Computed values

| crystal | space group | system | method | remark | surface formation energy [J/m2] | experiment |
|---|---|---|---|---|---|---|
| Nb3Re | Fm-3m | (111) surface | r2SCAN | - | 2.90 | - |
| Tl6Ti2O7 | R-3 | (10-10) surface | r2SCAN+rVV10 | - | 0.42 | - |
| Cs₆Pb₅InBr₁₈ | P2₁, No. 4 | (101̄) face | r2SCAN+rVV10 | - | 0.24 | - |
| PdAl3 | P63/mmc | (0001) surface | PBEsol | - | 0.62 | - |
| cubic Laves phase YRh₂ | - | (311) face | r2SCAN | - | 1.91 | - |
| La₃Mg₃Ni₂Zn | P6̄2m, No. 189 | (112̄1) face, NSP calculation | r2SCAN | - | 0.91 | - |
| Ba₃₁CaTi₇SiN₃₂ | P1, No. 1 | (100) face | r2SCAN | may be polar | 0.63 | - |
| Sc₃TeS | P2₁/m, No. 11 | (203̄) face | r2SCAN | - | 0.89 | - |
| SrSnAs2 | I4/mcm | (100) surface | r2SCAN+rVV10 | - | 0.67 | - |
| GaAs | - | (100) face | r2SCAN | - | 0.97 | GaAs (F-43m): surface energy 0.76 J/m² (single crystal, (110) face, double cantilever beam) |
| Ca₂NiAu | P1̄, No. 2 | (001) face, NSP calculation | r2SCAN | - | 0.54 | - |
| Ac₂O₃ | P2₁/m, No. 11 | (100) face | r2SCAN+rVV10 | - | 0.99 | - |